Task: estimate the LDA result for Mg₃CaTe₄ in No. 221 (remark: doubtful: it includes the strain energy of another functional's geometry).
Answer: E_mix (ref. CaTe and MgTe, both Fm-3m) 36.65 meV/atom